Computed values

According to GGA-PBEsol, Mg14YSc (space group P4/mmm) has a D(E) averaged from about 0.4 eV below to about 0.4 eV above EF of 0.516 states/eV per atom. According to HSE06+D3(BJ), TaW3S5Se3 (space group Pm) (remark: doubtful: the cell's symmetry or starting geometry may have kept it from a lower structure) has a D(E) averaged from about 0.4 eV below to about 0.4 eV above EF of 0.161 states/eV per atom. At the HSE level, a neutral O-site vacancy (site 2 of 2) in 4H-CrBaO3 (space group No. 194) (40-atom cell) (remark: not the ground state; doubtful: the average over energy may be far from the value at the Fermi level itself, and can even change the other way) shows a D(E) averaged from about 0.4 eV below to about 0.4 eV above EF of 0.014 states/eV per atom. At the r²SCAN level, a neutral Mo-site vacancy in Al8Ir2Mo (space group No. 71) (44-atom cell) shows a D(E) averaged from about 0.4 eV below to about 0.4 eV above EF of 0.210 states/eV per atom. At the SCAN+rVV10 level, Cu6BiSbTe8 (space group Amm2) shows a D(E) averaged from about 0.4 eV below to about 0.4 eV above EF of 0.426 states/eV per atom. According to r²SCAN, a neutral Ti vacancy in ZrTiAs2Te2 (space group Imm2) (30-atom cell) has a D(E) averaged from about 0.4 eV below to about 0.4 eV above EF of 0.384 states/eV per atom. According to GGA-PBEsol, Pt on the Au site in Ga2Au3Ba (space group No. 191) (1 in 18) has a D(E) averaged from about 0.4 eV below to about 0.4 eV above EF of 0.431 states/eV per atom. At the r²SCAN+D4 level, a neutral Cu-on-Al antisite in CaCu2Al (space group P63/mmc) (32-atom cell) shows a D(E) averaged from about 0.4 eV below to about 0.4 eV above EF of 0.422 states/eV per atom.